Calculations on orthorhombic MnTeO3 (manganese tellurite) (space group Pnma) with r2SCAN+U yield a density of 5.83 g/cm³ and an energy above competing phases of 38 meV/atom.
In experiments on MnNb2O6 (Pbcn), the density is 5.28 g/cm³ (manganocolumbite). With DFT-r2SCAN, we obtain for columbite manganese niobate a density of 5.32 g/cm³, an energy above competing phases of -58 meV/atom and a cohesive energy of 6.44 eV/atom.
Measurements on AgCd2GaS4 (Pmn21) find a density of 4.726 g/cm³ (orthorhombic, X-ray density). Calculations on wurtz-stannite AgCd2GaS4 with r2SCAN+rVV10 yield a density of 4.76 g/cm³, an energy above competing phases of 0 meV/atom and a cohesive energy of 3.35 eV/atom.
Calculations on Ba2Ta5O9 (space group P4/mmm) with DFT-r2SCAN yield a density of 10.35 g/cm³, an energy above competing phases of 15 meV/atom, a cohesive energy of 7.14 eV/atom and a states at Fermi level of 0.13 per eV per atom.
In the lab, LiMnO2 (orthorhombic, Pmmn) shows a density of 4.2 g/cm³. With DFT-r2SCAN, we obtain for tetragonal LiMnO2 (space group I41/amd) a density of 4.25 g/cm³, an energy above competing phases of 18 meV/atom and a cohesive energy of 4.81 eV/atom.
Experimentally, SnTe (Fm-3m) has a density of 6.48 g/cm³ and a cohesive energy of 568 kJ/mol (heats of formation). Calculations on rock-salt SnTe (space group Fm-3m) with r2SCAN+rVV10 yield a density of 6.46 g/cm³, an energy above competing phases of -39 meV/atom and a cohesive energy of 3.27 eV/atom.
Calculations on orthorhombic Sr2NiRh2 (space group Cmce) with DFT-r2SCAN yield a density of 6.68 g/cm³, an energy above competing phases of 11 meV/atom, a cohesive energy of 4.02 eV/atom and a states at Fermi level of 0.50 per eV per atom.
With DFT-r2SCAN, we obtain for monoclinic RuNbO4 (space group C2/m) a density of 6.40 g/cm³, an energy above competing phases of 87 meV/atom, a cohesive energy of 6.06 eV/atom and a states at Fermi level of 0.17 per eV per atom.
With DFT-r2SCAN, we obtain for cubic Fe2CoSn (space group F-43m) a density of 9.03 g/cm³, an energy above competing phases of 194 meV/atom, a cohesive energy of 4.26 eV/atom and a states at Fermi level of 0.91 per eV per atom.
With r2SCAN+rVV10, we obtain for CaIn2O4 (space group Fd-3m) a density of 5.59 g/cm³, an energy above competing phases of 34 meV/atom and a cohesive energy of 5.00 eV/atom.
Calculations on FeCo3Ni3 (space group R3) with DFT-r2SCAN yield a density of 9.01 g/cm³, an energy above competing phases of 50 meV/atom, a cohesive energy of 4.72 eV/atom and a states at Fermi level of 0.81 per eV per atom.
Calculations on V2GaN MAX phase with DFT-r2SCAN yield a density of 6.61 g/cm³, an energy above competing phases of -4 meV/atom, a cohesive energy of 5.11 eV/atom and a states at Fermi level of 0.68 per eV per atom.
Calculations on cubic Zr3Os4Ga8 (space group Fm-3m) with DFT-r2SCAN yield a density of 11.06 g/cm³, an energy above competing phases of 86 meV/atom, a cohesive energy of 5.20 eV/atom and a states at Fermi level of 0.47 per eV per atom.
With r2SCAN+rVV10, we obtain for monoclinic AgCd2InS4 (space group Cm) a density of 4.85 g/cm³, an energy above competing phases of 27 meV/atom and a cohesive energy of 3.24 eV/atom.
Calculations on tetragonal Ta4BeGa (space group P4/mcc) with DFT-r2SCAN yield a density of 14.14 g/cm³, an energy above competing phases of -47 meV/atom, a cohesive energy of 6.66 eV/atom and a states at Fermi level of 0.52 per eV per atom.
Calculations on rhombohedral TiVH4 (space group R-3m) with DFT-PBEsol yield a density of 4.39 g/cm³, an energy above competing phases of 11 meV/atom and a states at Fermi level of 0.47 per eV per atom.
With DFT-r2SCAN, we obtain for trigonal PbMn2F6 (space group P-31m) a density of 5.15 g/cm³, an energy above competing phases of 26 meV/atom and a cohesive energy of 4.37 eV/atom.
Calculations on Li9Mn10O20 (space group P-1) with r2SCAN+U yield a density of 4.19 g/cm³ and an energy above competing phases of 33 meV/atom.
With DFT-r2SCAN, we obtain for KMgBr3 (space group Pnma) a density of 3.51 g/cm³, an energy above competing phases of -8 meV/atom and a cohesive energy of 3.15 eV/atom.
Calculations on cubic MnRh3 (space group Pm-3m) with DFT-r2SCAN yield a density of 11.01 g/cm³, an energy above competing phases of 6 meV/atom, a cohesive energy of 5.11 eV/atom and a states at Fermi level of 1.02 per eV per atom.
Calculations on trigonal MgSc6Si2S14 (space group P3) with DFT-r2SCAN yield a density of 3.06 g/cm³, an energy above competing phases of 109 meV/atom and a cohesive energy of 5.00 eV/atom.
Calculations on monoclinic Ca4Ni3C5 (space group C2/m) with DFT-r2SCAN yield a density of 3.54 g/cm³, an energy above competing phases of -23 meV/atom, a cohesive energy of 5.29 eV/atom and a states at Fermi level of 0.20 per eV per atom.
When Ti2InN (P63/mmc) is measured, the density is 6.54 g/cm³ (theoretical density from lattice parameters). With DFT-r2SCAN, we obtain for Ti2InN MAX phase a density of 6.52 g/cm³, an energy above competing phases of -52 meV/atom, a cohesive energy of 5.35 eV/atom and a states at Fermi level of 0.54 per eV per atom.
With r2SCAN+rVV10, we obtain for cubic MgAgBi (space group F-43m) a density of 7.73 g/cm³, an energy above competing phases of 43 meV/atom, a cohesive energy of 2.64 eV/atom and a states at Fermi level of 0.17 per eV per atom.
Experimentally, MoNiP (P-62m) has a density of 8.26 g/cm³ (ordered Fe2P (C22) type, measured density). With DFT-r2SCAN, we obtain for hexagonal MoNiP (space group P-62m) a density of 8.47 g/cm³, an energy above competing phases of -43 meV/atom, a cohesive energy of 5.14 eV/atom and a states at Fermi level of 0.79 per eV per atom.
Experimentally, In2Si2O7 (C2/m) has a density of 5112 kg/m³, or 5.112 g/cm³. Calculations on In2Si2O7 (space group C2/m) with DFT-r2SCAN yield a density of 5.01 g/cm³, an energy above competing phases of -22 meV/atom and a cohesive energy of 5.60 eV/atom.
Calculations on tetragonal Ag2HgGeSe4 (space group I-4) with r2SCAN+rVV10 yield a density of 6.39 g/cm³, an energy above competing phases of 16 meV/atom and a cohesive energy of 2.97 eV/atom.
With DFT-r2SCAN, we obtain for rhombohedral MgHfO3 (magnesium hafnate) (space group R-3) a density of 7.30 g/cm³, an energy above competing phases of 60 meV/atom and a cohesive energy of 6.76 eV/atom.
Calculations on rhombohedral Rh2Ge3 (space group R-3c) with DFT-r2SCAN yield a density of 7.94 g/cm³, an energy above competing phases of 162 meV/atom, a cohesive energy of 4.79 eV/atom and a states at Fermi level of 0.63 per eV per atom.
Calculations on K3AlSb2 (space group Ibam) with DFT-r2SCAN yield a density of 2.84 g/cm³, an energy above competing phases of -16 meV/atom and a cohesive energy of 2.45 eV/atom.
Calculations on Ni2In-type MnPtGa with DFT-r2SCAN yield a density of 11.75 g/cm³, an energy above competing phases of -38 meV/atom, a cohesive energy of 4.57 eV/atom and a states at Fermi level of 0.30 per eV per atom.
Calculations on Lu3MgCo2 (space group P4/mmm) with DFT-r2SCAN yield a density of 8.93 g/cm³, an energy above competing phases of -1 meV/atom, a cohesive energy of 4.19 eV/atom and a states at Fermi level of 0.41 per eV per atom.